Calculated properties

r2SCAN meta-GGA predicts that Sr3Ni2O6 in No. 139 has an E_f of -2.17 eV/atom.
Boltzmann equation in r2SCAN predicts that Ag2BiO3 in No. 34 has an average frequency-normalised phonon linewidth at 300 K (Boltzmann transport, r2SCAN) of 20.42 %.
r2SCAN+rVV10 predicts that KIn4 in I4/mmm has a B0 of 35 GPa.
r2SCAN+rVV10 predicts that the (111) face of GdNiSi3 in No. 65 has an electron work function of 3.92 eV.
HSE06 hybrid DFT gives Eu3Si6O9N4 in No. 143 (remark: without scattering by spins, k-mesh untested) a κ_lat (a axis, 300 K, HSE06 BTE) of 2.33 W m-1 K-1, a κL along b at 300 K (BTE, HSE06) of 2.33 W m-1 K-1, a HSE06 lattice thermal conductivity κ_lat in the c direction at 300 K from the phonon Boltzmann equation of 1.45 W m-1 K-1, an isotropic average of κl at 300 K in the absence of isotopic disorder (HSE06 Boltzmann transport calculation) of 2.05 W m-1 K-1 and a κph at 300 K along the most thermally conductive direction, from the BTE at the HSE06 level of 2.33 W m-1 K-1.
r2SCAN meta-GGA gives Nb2PS10 in No. 18 an electronic contribution to the dielectric constant from r2SCAN of 5.05.
r2SCAN+U predicts that LiMnVO4 in No. 63 (remark: without scattering by spins) has a κph,a (300 K, r2SCAN+U BTE) of 6.08 W m-1 K-1, a lattice thermal conductivity along the b axis at 300 K (BTE, r2SCAN+U) of 5.54 W m-1 K-1, a lattice thermal conductivity along the c axis at 300 K (BTE, r2SCAN+U) of 6.96 W m-1 K-1, a largest principal value of the r2SCAN+U BTE lattice thermal conductivity tensor at 300 K of 6.96 W m-1 K-1 and an average lattice thermal conductivity of the isotopically pure crystal at 300 K (BTE, r2SCAN+U) of 6.20 W m-1 K-1.
r2SCAN meta-GGA gives the (11-2) face of ZrNb5C4 in No. 12 a surface energy per unit area of 2.08 J/m².
HSE06 hybrid DFT gives Sc2TeO6 in No. 136 a calculated minimum vertical gap between the valence and conduction bands of 4.35 eV.
r2SCAN meta-GGA gives BaSb8 in No. 2 a shear modulus of 9 GPa and a Young modulus of 24 GPa.
r2SCANh predicts that zincblende MgSe has a calculated electronic band gap of 3.86 eV. Measurements on it find a band gap of 4.05 eV (zinc blende, 300 K).
r2SCAN meta-GGA predicts that Fe11Co5 in No. 123 has an E_f of -0.15 eV/atom.